DFT results

[LDA] Mo-doped Σ5 (310)[001] symmetric tilt grain boundary in fcc Cu, substitutional at Cu site, 4.95 solute atoms/nm² (remark: the functionals differ on the solute's moment): magnetic moment of the Mo solute = 0.00 μB